BaCaAg<sub>2</sub>SeTeF<sub>2</sub> (Imm2)
functional: HSE12
calculated energy gap: 2.1 eV

(100) Sc<sub>2</sub>Ti<sub>2</sub>Sn<sub>2</sub>O surface (I4/mmm), t<sub>film</sub> = 6.2 Å
functional: r2SCAN
nearest-neighbor distance averaged over all atoms: 2.372 Å
geometric slab thickness excluding atomic radii: 4.436 Å
min. internuclear distance: 2.010 Å

CdSn<sub>3</sub>Zn<sub>2</sub>O<sub>6</sub> (Pm), chlorine replacing oxygen (site 3 of 6), site fraction 1/12
functional: vdW-DF-cx
calculated largest gap near E<sub>F</sub>: 0.331 eV
calculated energy gap between occupied and unoccupied states: 0.000 eV

Au<sub>3</sub>Cu<sub>2</sub> (R-3m), silver replacing gold (next to 9 Au and 3 Cu), site fraction 1/21
functional: PBEsol
electronic density of states near the Fermi level (within about 0.4 eV): 0.309 states/eV per atom

(001) NaAlSe<sub>2</sub> surface (C2/m), t<sub>film</sub> = 11.3 Å
functional: HSE06
ionization potential (IP): 6.9 eV

Pd4AuIn3 (P4/mmm)
functional: HSE12
electronic density of states near the Fermi level (within about 0.4 eV): 0.283 states/eV per atom

C<sub>2</sub>BiO<sub>3</sub> (C2/m), neutral oxygen vacancy (5-fold site), 36 atoms per supercell
functional: r²SCAN+D3(BJ)
remark: doubtful: the result may have an error that comes from the set-up or the analysis
average nearest-neighbor outward relaxation at the defect site: -0.019 Å

YB (R-3m), neutral boron vacancy, 28 atoms per supercell
functional: r²SCAN+D3(BJ)-ATM
electronic density of states near the Fermi level (within about 0.4 eV): 0.696 states/eV per atom

Mg8In3 (C2/m), (110) surface, 8.1 Å film
functional: HSE06
E<sub>vac</sub> − E<sub>F</sub>: 3.4 eV

SrNiF<sub>4</sub>, (010) film, film thickness ~7 Å, plane indexed on the ordered lattice, Br replacing the outermost F atoms
functional: PBEsol
net spin moment: 0.3 Bohr magnetons per atom

(010) CuTiGe surface (Pnma), t<sub>film</sub> = 7.6 Å
functional: LDA
E<sub>vac</sub> − E<sub>F</sub>: 4.5 eV

monoclinic V<sub>6</sub>C<sub>5</sub> (C2/m)
functional: TM
electronic density of states near the Fermi level (within about 0.4 eV): 0.473 states/eV per atom